formula  symmetry  method  bulk modulus B [GPa]
ScInN₂  #156  DFT-PBEsol  127
layered LiRhO₂  #166  DFT-PBEsol  131